Crystal & Space group & System & expt. & Method & Remark & Result \\
\hline
AlB5N6 & P31m, No. 157 & - & - & DFT-PBEsol & - & mean atomic volume 6.6 Å3/atom \\
SSn(010) & Pnma, No. 62 & 4.0 Å film & - & MACE-MPA-0 (machine-learned potential) & - & specific surface energy 0.20 J m⁻² \\
CSiW2(11-20) & P-6m2, No. 187 & 7.4 Å film & - & DFT (r2SCAN) & - & specific surface energy 2.72 J m⁻² \\
HfNZr & Pmn21, No. 31 & tantalum substituting for zirconium, 1 in 8 & - & DFT (LDA) & - & electronic DOS in a window of about ±0.4 eV centered on the Fermi energy 0.472 states/eV per atom \\
ordered Na0.5Li0.5TaO3 & R3, No. 146 & - & - & DFT-PBEsol & - & mean atomic volume 11.3 Å3/atom \\
ferroelectric orthorhombic O2Zr(100) & - & 7.9 Å film & O2Zr (phase not stated): band gap = 5.8 eV (gate oxide) & PBE0@PBE & doubtful: a label or description may not fit the structure that was computed & calculated E_gap 6.26 eV \\
cubic BN(110) & - & 7.7 Å film & BN (cubic, F-43m): electron affinity = -0.3 eV & DFT-PBE & - & E_vac − E_CBM 4.13 eV \\
ordered CuIn0.5Al0.5O2 & P-3m1, No. 164 & - & - & SevenNet-0 (machine-learned potential) & - & lowest ω_opt(Γ) (< 0 if imaginary) 41.46 cm-1 \\
zinc blende SZn(110) & F-43m, No. 216 & 5.7 Å film & - & DFT-PBEsol & - & specific surface energy 0.57 J m⁻² \\
HfPdSi & Pnma & (010) surface, 5.8 Å film & - & hybrid DFT (HSE06) & - & work function φ 4.39 eV \\
HfSSeSn2Te4 & - & sheet & - & DFT-PBEsol & - & electronic DOS in a window of about ±0.4 eV centered on the Fermi energy 0.291 states/eV per atom; alloy formation energy referenced to the corresponding HfSn2SSe5 and HfSn2STe5 sheets 8.035 meV per atom \\
rhombohedral LiNbO3 & R3c, No. 161 & - & optical gap = 3.78 eV & HSE06@PBE & - & calculated E_gap 5.45 eV \\
Cl3Gd(0001) & P63/m, No. 176 & 6.1 Å film & - & DFT-PBEsol & - & calculated E_gap 1.63 eV \\
CuO & P42/mmc & (101) surface, 7.7 Å film & - & DFT-PBEsol & - & electronic DOS in a window of about ±0.2 eV centered on the Fermi energy 0.697 states/eV per atom \\
alpha-quartz O2Si(0001) & P3221, No. 154 & 9.1 Å film & O2Si (quartz, P3121): mean surface energy = 0.78 J/m² (powder) & DFT (LDA) & doubtful: it includes the strain energy of another functional's geometry & specific surface energy 2.50 J m⁻² \\
ordered Sn0.125Ge0.875S0.125Se0.625Te0.25 & Pm, No. 6 & - & - & rev-vdW-DF2 & - & ΔEf -0.23 eV per atom \\
Cd2SiGeAs4 & I-4 & - & - & DFT-PBEsol & - & ΔEf -0.08 eV per atom \\
Ga8Se7S & P1 & neutral Ga vacancy (site 1 of 8), 32-atom cell & - & MS2 & doubtful: the moment doesn't fit the electron count, so bands are partly filled on this k-mesh & net spin magnetic moment per cell 0.771 μ_B; maximum site-projected spin moment 0.122 μ_B \\
CuAu-ordered In0.5Al0.5As & - & lead substituting for aluminum, under +3% of biaxial strain in the (001) plane, 1 in 8 & - & DFT-PBE & - & lattice parameter a 4.328 angstrom; lattice parameter c 5.873 angstrom; mean dopant-site bond length (CN = 4) 2.830 angstrom; volume change per atom 1.861 % \\
YZnAsO & P4/nmm & (100) surface, 5.9 Å film & - & HSE06@PBE & - & E_vac − E_CBM 2.95 eV \\
AlAsIn2Sb2 & P3m1, No. 156 & neutral oxygen in an interstitial position, 24-atom cell, from the pure elements & - & DFT-PBEsol & - & E_form -2.19 eV \\
ordered Mo0.5W0.5Co2 & F-43m, No. 216 & neutral molybdenum antisite on the cobalt site, 24-atom cell, from the pure elements & - & DFT-PBEsol & - & E_form 0.76 eV \\
MgN2Sn(11-20) & P3m1, No. 156 & 8.6 Å film & - & revTPSS & doubtful: it includes the strain energy of another functional's geometry & specific surface energy 1.38 J m⁻² \\
AlGaInN3(010) & Cm, No. 8 & 14.7 Å film & - & DFT-PBE & - & E_vac − E_CBM 3.96 eV \\
AuNaPb(110) & Fmmm, No. 69 & 9.8 Å film & - & optB88-vdW & - & work function φ 3.47 eV \\
S5SeSn3 & R3, No. 146 & sheet, 3 layers & - & PBE+D3(BJ) & - & calculated E_gap 1.22 eV \\
KLaO6Ti2 & I-42m, No. 121 & - & - & AM05 & doubtful & harmonic average of the effective mass of holes over crystal directions 1.212 m0 \\
ClK & - & neutral oxygen in an interstitial position, 32-atom cell, Cl-rich & - & SevenNet-0 (machine-learned potential) & - & E_form 1.17 eV \\
CoFe5(010) & Cmmm, No. 65 & 4.0 Å film & - & MEAM (force field) & - & specific surface energy 2.31 J m⁻² \\
ordered CdS0.5Se0.5 & P-4m2, No. 115 & bromine substituting for selenium, 1 in 8 & - & DFT-PBE & - & calculated largest eigenvalue gap in the neighborhood of the Fermi level 0.677 eV; calculated gap between the highest occupied and lowest unoccupied levels 0.000 eV \\
B2Nb3 & P4/mbm, No. 127 & - & - & DFT (r2SCAN) & - & mean atomic volume 12.7 Å3/atom \\
NbP & I41md & (110) surface, 10.6 Å film & - & DFT-PBE & - & work function φ 3.86 eV \\